orthorhombic MgCuAl [Amm2]
functional: DFT-r2SCAN
colour parameter L*: 89
a*: 0.00
b*: 1
colour coordinate C* (CIELAB): 1